Calculated properties

With PBEsol on HSE06 geometries, we obtain for the mean line of the regular As atoms inside the InAs in a stack of Al2O3 on In-terminated InAs(001) (remark: one small model of the interface) a site-to-site standard deviation of the initial-state As 3d binding energy shift of 0.03 eV.